With DFT (r2SCAN), we obtain for Pt(110) contact on β-Ga2O3(100) with O replaced by F at the interface (1.89×10¹⁴ cm⁻²) (remark: a lone dopant may differ; an idealized interface; this method failed its lab check on Si and Ge) a ΔE(X_O, bulk β-Ga2O3), referenced to the main interface site of 1.37 eV, an E_rel vs. main interface site, impurity substituting for oxygen in the sixth monolayer of β-Ga2O3 of 1.17 eV, a relative energy of the substitutional impurity on the O site in the 5th atomic layer of β-Ga2O3 (main interface site = 0) of 0.64 eV and an E(X_O, first atomic layer of β-Ga2O3) − E(X, main interface site) of 0.00 eV.

Calculations on W_Ti at the TiSi(111)/Si(001) interface (1.12×10¹⁴ cm⁻²) with DFT (r2SCAN) (remark: an idealized interface; this method failed its lab check) yield an E_rel of an interstitial in bulk Si vs. the main interface site of 3.91 eV, an energy at the Ti site in the second atomic layer of TiSi relative to the main interface site of 0.00 eV, a relative energy (substituting for Ti in atomic layer 3 of TiSi, vs. main interface site) of 0.20 eV and an energy at the Ti site in bulk TiSi relative to the main interface site of 0.49 eV.

With DFT (r2SCAN), we obtain for Zr in place of Co at the interface of CoSi2(001) on Si(001), sevenfold (1.69×10¹⁴ per cm²) (remark: another sort of site lies lower; the contact is strongly strained; a lone dopant may differ; an idealized interface; this method failed its lab check) an E_rel of an interstitial in bulk Si vs. the main interface site of 3.96 eV, an energy of the dopant on an interfacial Co site with respect to the main interface site of 0.00 eV, an energy of an interstitial at the interface relative to the main interface site of -0.32 eV, a ΔE vs. main interface site (Co site, CoSi2 atomic layer 1) of 1.57 eV, an energy at the Co site in bulk CoSi2 relative to the main interface site of 3.19 eV and an energy of an interstitial in bulk CoSi2 relative to the main interface site of 1.99 eV.

Calculations on substitutional Mg on the Ga or In site at the In0.5Ga0.5As/InP(001) heterointerface (1.43×10¹⁴ cm⁻²) with DFT (r2SCAN) yield an energy at the In site in bulk InP relative to the main interface site of 0.13 eV, an energy change on moving the impurity from the main interface site to the In site in the 7th atomic layer of InP of 0.12 eV, a relative energy (substituting for In in atomic layer 3 of InP, vs. main interface site) of 0.03 eV, a ΔE vs. main interface site (In site, InP atomic layer 1) of 0.00 eV, an energy at the Ga site in the second atomic layer of In0.5Ga0.5As relative to the main interface site of 0.01 eV and an energy at the In site in bulk In0.5Ga0.5As relative to the main interface site of 0.04 eV.

Calculations on Cd in place of Ga or In at the interface of In0.25Ga0.75As on GaAs(001) (1.56×10¹⁴ per cm²) with DFT (r2SCAN) yield an energy at the Ga site in bulk GaAs relative to the main interface site of 0.23 eV, an energy change on moving the impurity from the main interface site to the Ga site in the 7th atomic layer of GaAs of 0.23 eV, a relative energy (substituting for Ga in atomic layer 3 of GaAs, vs. main interface site) of 0.17 eV, a ΔE vs. main interface site (Ga site, GaAs atomic layer 1) of 0.17 eV, an energy at the In site in the second atomic layer of In0.25Ga0.75As relative to the main interface site of 0.23 eV and an energy at the Ga site in the second atomic layer of In0.25Ga0.75As relative to the main interface site of 0.00 eV.

With DFT (r2SCAN), we obtain for Mo_Ni at the B-type NiSi2(111)/Si(111) interface (1.95×10¹⁴ cm⁻²) (remark: another sort of site lies lower; a nearly equal site gives another shift; a lone dopant may differ; an idealized interface; this method failed its lab check) an E_rel of an interstitial in bulk Si vs. the main interface site of 1.01 eV, an energy at the Ni site in the second atomic layer of NiSi2 relative to the main interface site of 0.00 eV, a relative energy (substituting for Si in atomic layer 3 of NiSi2, vs. main interface site) of -0.84 eV, an energy of an interstitial at the interface relative to the main interface site of -0.83 eV, an energy of an interstitial in bulk NiSi2 relative to the main interface site of -1.07 eV and an energy at the Ni site in bulk NiSi2 relative to the main interface site of -0.54 eV.

Calculations on Al substituting for Si at the TiSi(111)/Si(001) interface (1.12×10¹⁴ cm⁻²) with hybrid DFT (HSE06) (remark: an idealized interface; the same calculation in r2SCAN failed its lab check) yield a relative energy when substituting for Si in the bulk-like region of Si (main interface site = 0) of 1.37 eV, a solute energy relative to the main interface site (Si site, third atomic layer on the Si side) of 0.64 eV, a total energy with the impurity replacing Si in the first atomic layer of Si minus that with it at the main interface site of 0.00 eV and an energy at the Si site in bulk TiSi relative to the main interface site of 1.09 eV.

Calculations on B substituting for Si at the TiSi(001)/Si(111) interface (1.95×10¹⁴ cm⁻²) with hybrid DFT (HSE06) (remark: another sort of site lies lower; the contact is strongly strained; a lone dopant may differ; an idealized interface; the same calculation in r2SCAN failed its lab check) yield a relative energy when substituting for Si in the bulk-like region of Si (main interface site = 0) of 0.87 eV, a solute energy relative to the main interface site (Si site, third atomic layer on the Si side) of 0.38 eV, a dopant energy on the Si lattice site in the second Si atomic layer from the interface, relative to the primary interface site of 0.00 eV, a total energy with the impurity replacing Si in the first atomic layer of Si minus that with it at the main interface site of 0.13 eV and an energy at the Si site in bulk TiSi relative to the main interface site of 0.74 eV.

Calculations on Pt(001) contact on GaAs(001) with As replaced by S at the interface (1.56×10¹⁴ cm⁻²) with hybrid DFT (HSE06) (remark: an idealized interface; the same calculation in r2SCAN failed its lab check on Si and Ge) yield an energy at the As site in bulk GaAs relative to the main interface site of 1.27 eV, an energy with respect to the main interfacial site when substituting for arsenic in the fourth atomic layer of GaAs of 0.34 eV and an energy at the As site in the second atomic layer of GaAs relative to the main interface site of 0.00 eV.

With DFT (r2SCAN), we obtain for an interfacial Si impurity occupying the Al, Ga or In site in the In0.5Al0.5P-on-In0.5Ga0.5P(001) heterostructure (1.55×10¹⁴ cm⁻²) an energy at the Ga site in bulk In0.5Ga0.5P relative to the main interface site of 0.23 eV, an energy at the In site in bulk In0.5Ga0.5P relative to the main interface site of -0.01 eV, an E(In site, 8th atomic layer of In0.5Ga0.5P) − E(main interface site) of -0.01 eV, an energy with respect to the main interfacial site when substituting for indium in the fourth atomic layer of In0.5Ga0.5P of 0.00 eV, an energy with respect to the main interfacial site when substituting for gallium in the fourth atomic layer of In0.5Ga0.5P of 0.25 eV and an energy at the In site in the second atomic layer of In0.5Ga0.5P relative to the main interface site of 0.00 eV.

Calculations on La in place of Ni at the interface of NiSi(010) on Si(001) (1.69×10¹⁴ per cm²) with DFT (r2SCAN) (remark: another sort of site lies lower; a lone dopant may differ; an idealized interface; this method failed its lab check) yield an energy at the Ni site in the second atomic layer of NiSi relative to the main interface site of 0.00 eV, a ΔE vs. main interface site (Si site, NiSi atomic layer 1) of -0.04 eV, an energy at the Si site in the second atomic layer of NiSi relative to the main interface site of -0.16 eV, a relative energy (substituting for Ni in atomic layer 3 of NiSi, vs. main interface site) of 1.37 eV, an energy at the Ni site in bulk NiSi relative to the main interface site of 3.02 eV and an energy at the Si site in bulk NiSi relative to the main interface site of 2.30 eV.

Calculations on Se in place of Si at the interface of PtSi(001) on Si(001) (0.84×10¹⁴ per cm²) with hybrid DFT (HSE06) (remark: an idealized interface; the same calculation in r2SCAN failed its lab check) yield a relative energy when substituting for Si in the bulk-like region of Si (main interface site = 0) of 2.04 eV, a solute energy relative to the main interface site (Si site, third atomic layer on the Si side) of 0.44 eV, a dopant energy on the Si lattice site in the second Si atomic layer from the interface, relative to the primary interface site of -0.03 eV, a total energy with the impurity replacing Si in the first atomic layer of Si minus that with it at the main interface site of 0.00 eV, an energy of an interstitial at the interface relative to the main interface site of -0.12 eV and an energy at the Si site in bulk PtSi relative to the main interface site of 2.72 eV.